DFT results

Calculations on Ta(HCl)(NH2)Cl3 adsorbed on N-terminated ε-TaN(10-11) with rev-vdW-DF2 yield a r(Ta–N) within the adsorbate of 2.16 angstrom and a max. N-H bond length (adsorbate) of 1.03 angstrom.
With PBE0-D3(BJ), we obtain for gaseous CoCl2(NH2Me) a broken-symmetry doublet–quartet energy difference, E(BS doublet) − E(quartet) of 72.8 kJ mol⁻¹.
Calculations on the reaction SiCl2SiCl3* → SiCl3* + SiCl2* on Si-terminated Mo3Si(110) with r2SCAN+rVV10//rev-vdW-DF2 (remark: the same calculation in rev-vdW-DF2 missed its lab check) yield a barrier height from the adsorbed reactant to the transition state of 0.45 eV.
With DD-r2SCAN + one-dimensional multiphonon theory with HSE06 coupling, we obtain for interstitial manganese in Si (spin-polarized, total moment 4 μB at charge state +1 and 3 μB at charge state 0) (remark: from an extrapolated curve; near or past the s-wave limit, so it only shows fast capture; such values missed their lab check badly, and real capture can be far faster) an electron trapping cross-section at 300 K, direct multiphonon mechanism, trap charge +1 before capture of 2.5e-15 cm².